formula	symmetry	system	theory	remark	result
CdHg3Zn2Te6	Pm	neutral Hg interstitial, 24-atom cell, from the pure elements	r2SCAN	-	formation energy 1.87 eV
InPd₂BaGe	P4/nmm	(100)-oriented surface, thickness t = 4.5 Å	HSE06	-	density of states within about 0.2 eV of the Fermi level 0.370 states/eV per atom
B₅SbAs₄	R3m	neutral missing As atom (site 2 of 4), supercell size: 30 atoms	LDA	doubtful	net spin moment of the cell 0.128 μB; largest spin moment on one atom 0.021 μB
InNaGe₂O₆	C2/c	neutral F interstitial, 40-atom supercell, referenced to the pure elements	r2SCAN+D3(BJ)	-	formation energy 0.03 eV
Sr₂V₂O₇ (strontium pyrovanadate)	C2/m	(110)-oriented surface, thickness t = 5.9 Å	HSE06	-	ionization potential 7.19 eV
W₃NbS₆Te₂	Cm	neutral missing S atom (site 4 of 6), 24-atom supercell, referenced to the pure elements	rVV10	-	formation energy 3.69 eV
Zr₄ScSe₈	R3̄m	neutral missing Zr atom (site 1 of 2), supercell size: 26 atoms	HSE06	-	density of states within about 0.4 eV of the Fermi level 0.170 states/eV per atom
Hf4TiS4Se6	P3m1	neutral Se interstitial, 45-atom cell	GW (G₀W₀@r2SCAN)	-	theoretical widest gap near the Fermi level 0.734 eV; theoretical gap between filled and empty levels 0.734 eV
InGa5TeSe5	Cm	sheet, 2 layers	HSE06+D3	-	theoretical band gap 2.11 eV
Al5As2Sb3	R3m	-	PET-OMAD-S (machine-learned potential)	-	bulk modulus 55 GPa
Ca4Cu	P-1	neutral Ca vacancy (10-fold site), 30-atom cell, Cu-rich	SevenNet-0 (machine-learned potential)	doubtful: a label or description may not fit the structure that was computed	formation energy 0.55 eV
Au2Ag3	C2/m	(001) surface, 4.5 Å film	PET-OMAD-S (machine-learned potential)	-	surface energy 1.27 J/m²
Al₄GaIr	I4₁/amd	(010)-oriented surface, thickness t = 10.5 Å	r2SCAN	-	density of states within about 0.2 eV of the Fermi level 0.368 states/eV per atom
ZnSnBi2	I-42d	Sc substituting for Sn, 1 in 8	LDA	-	density of states within about 0.4 eV of the Fermi level 0.243 states/eV per atom
LaAl3S6	R3	-	PBEsol	doubtful: the cell and its end members may not have kept one structure	energy of mixing from La2S3 and Al2S3 in the R-3c structure 73.14 meV/atom
ZnCuMg₆	I4/mmm	(100)-oriented surface, thickness t = 11.0 Å	PBEsol	doubtful	density of states within about 0.2 eV of the Fermi level 0.445 states/eV per atom
Pt₃RhNb	Cmcm	(001)-oriented surface, thickness t = 3.9 Å	PBEsol	-	surface energy 2.57 J/m²
In₂RhMg	Cmcm	(001)-oriented surface, thickness t = 16.8 Å	HSEsol	-	work function 3.94 eV
Ni₃Cu₂Ge₂	R3̄m	neutral H interstitial, 28-atom supercell, referenced to the pure elements	r2SCAN	-	formation energy 0.43 eV
Sn₂InAg	P4/mmm	-	optB88-vdW	-	density of states within about 0.2 eV of the Fermi level 0.399 states/eV per atom; mean Fermi velocity 9.507 10⁵ m/s
Al₃CuPd₄	P4/mmm	-	PBEsol	-	shear modulus (Hill average) 49.45 GPa; Young's modulus (Hill average) 135.5 GPa; elastic constant C11 200.5 GPa; elastic constant C12 160.4 GPa; elastic constant C13 163.0 GPa; elastic constant C33 195.4 GPa
stannite-type copper zinc germanium selenide	-	W incorporated on the Cu sublattice, 1 in every 8 substituted	MS1	doubtful: a missing or small moment may come from starting with too little spin, or none	theoretical gap between filled and empty levels 0.000 eV
Mg5Cu	P-62m	(10-10) surface, 4.6 Å film	TM	-	work function 3.52 eV
karelianite (vanadium(III) oxide)	-	(101̄1)-oriented surface, thickness t = 4.0 Å	HSE06	-	largest spin moment on one atom 1.748 μB
4Hb-TaSe2	P63/mmc	Au substituting for Ta (site 2 of 2), 1 in 12	r2SCAN+D3(BJ)	-	substitution energy 4.12 eV
Zr₄N₃	I4/mmm	(100)-oriented surface, thickness t = 4.5 Å	HSE06	-	density of states within about 0.2 eV of the Fermi level 0.300 states/eV per atom
InCuTeS	P1	-	r2SCAN	-	elastic Debye temperature 231.6 K
Pd₂Ta	Immm	-	rev-vdW-DF2	doubtful: it includes the strain energy of another functional's geometry	formation energy -0.47 eV per atom
tetragonal silicon disulfide	I4̄2d	-	HSE06	-	theoretical widest gap near the Fermi level 4.304 eV; theoretical gap between filled and empty levels 4.304 eV
Mo₂V₅	C2/m	(100)-oriented surface, thickness t = 9.0 Å	HSE06	doubtful: it includes the strain energy of another functional's geometry	surface energy 3.09 J/m²
ZnGePAs	I212121	-	PET-OMAD-S (machine-learned potential)	-	volume 21.0 Å³ per atom
MoWS₃Se	C2/m	nanosheet, 1 monolayer	r2SCAN+D3(BJ)	doubtful	electron affinity 3.92 eV